Simulation summary

DFT-HSE06 run on 4H-SiC (P63mc), Ca on Si's site, 4H polytype, charge -1, spin 1/2, on the quasi-cubic site of Si, about Cs symmetry, nucleus: Si with 4 C at 1.87 to 1.89 Å, 3.21 Å from the atom with the most spin (remark: rough, as it's sensitive to the k-mesh; the isotropic part lacks core polarization) finished: isotropic ²⁹Si hyperfine parameter A_iso = -5.46 MHz, silicon-29 dipolar hyperfine coupling constant (A∥ − A_iso)/2 = -0.73 MHz
r2SCAN on HSE06 geometries run on quartz (SiO2) (P3_221, #154), Mg_Si-Hf_Si associate, charge -1, spin 1/2, about C1 symmetry, nucleus: Si with 4 O at 1.58 to 1.62 Å, 4.99 Å from the atom with the most spin (remark: HSE06, which gave the structure, may spread the hole too far; the isotropic part lacks core polarization) finished: isotropic ²⁹Si hyperfine parameter A_iso = -0.62 MHz, silicon-29 dipolar hyperfine coupling constant (A∥ − A_iso)/2 = -0.25 MHz